Calculated properties

HfO₂(1̄11) (monoclinic, hydroxylated, 2.3 terminal OH + 2.3 bridging OH + 2.3 H₂O per nm²), N atom (in C9H17N2Zr; bonded to 2 C and Zr; N-C 1.45 Å, N-Zr 2.10 Å) of the adsorbed product of the step O-H* + ZrCp(NMe2)3 → O-Zr(C5H5)(NMe2)2* + HNMe2, 0.76 nm⁻² coverage by HSE06 ΔSCF on r2SCAN+rVV10 geometries (remark: not checked against measurements; the product may have lower forms) -> core-level N 1s binding-energy shift (relative to N bonded to 2 C and Zr in gaseous ZrCp(NMe2)3, a mean over 3 such atoms) -0.81 eV